DFT results

Q: What does HSE06+D3(BJ)//r2SCAN+rVV10 give for a 2-atom Pd cluster on CH₃-terminated Si(111), with one CH₃ per top-layer Si atom (minimum-energy configuration found, non-reacted with the surface) (remark: the same calculation in r2SCAN+rVV10 missed its lab check; an atom lies within the surface; a much lower form may have been missed; rests on an intact structure that is metastable against reacting with the surface; a lower structure may have been missed; the heaped form may be barely stable, or a saddle)?
A: The mean adsorption energy per atom relative to free atoms (positive = exothermic) is 1.50 eV.

Task: estimate the HSE06+D3(BJ)//r2SCAN+rVV10 result for a 2-atom Pt cluster on bare monoclinic HfO2(-111) (lowest form found, unreacted with the surface) (remark: the same calculation in r2SCAN+rVV10 missed its lab check; a lower structure may have been missed).
Answer: mean adsorption energy per atom relative to free atoms (positive = exothermic) 3.46 eV

Q: What does GGA-PBEsol give for Pt_6/hydroxylated α-Al₂O₃(0001) with 15.3 μ-OH per nm² (minimum-energy configuration found, non-reacted with the surface) (remark: the same calculation in r2SCAN+rVV10 missed its lab check; the program warned about an electronic state)?
A: The mean adsorption energy per atom relative to free atoms (positive = exothermic) is 4.22 eV.

Q: What does rev-vdW-DF2 give for Nb_3 cluster on monolayer MoS₂ (minimum-energy configuration found, non-reacted with the surface) (remark: the same calculation in r2SCAN+rVV10 missed its lab check; rests on an intact structure that is metastable against reacting with the surface; the program warned about an electronic state)?
A: The mean adsorption energy per atom relative to free atoms (positive = exothermic) is 4.74 eV.

Task: estimate the rev-vdW-DF2 result for 2 Sn atoms clustered on an α-cristobalite SiO₂(101) surface having 4.9 single surface hydroxyls (one OH per Si) per nm² (minimum-energy configuration found, non-reacted with the surface) (remark: the same calculation in r2SCAN+rVV10 missed its lab check; the program warned about an electronic state).
Answer: mean adsorption energy per atom relative to free atoms (positive = exothermic) 1.57 eV

Q: What does GGA-PBEsol give for a 6-atom Pt cluster on bare cubic TaN(100), distorted (lowest form found, unreacted with the surface) (remark: the same calculation in r2SCAN+rVV10 missed its lab check; the program warned about an electronic state; a soft, vacancy-free slab, unlike the real crystal)?
A: The mean adsorption energy per atom relative to free atoms (positive = exothermic) is 5.98 eV.